First-principles data

Within v2-sregTM, the indium vanadium fluoride InVF₆ (Fm-3m) (at the lattice parameters of LuVF₆) (remark: doubtful: the average over energy may be far from the value at the Fermi level itself, and can even change the other way) is found to have a D(E) averaged from about 0.2 eV below to about 0.2 eV above EF of 1.014 states/eV per atom.
HfNbS₃Te (P3m1) (uniaxially strained by +1.5% along [1-100]) was studied in rev-vdW-DF2, where its D(E) averaged from about 0.2 eV below to about 0.2 eV above EF equals 0.579 states/eV per atom, its E_strain equals 1.083 meV per atom and its applied uniaxial stress (σ > 0 for tension) equals 1.387 GPa.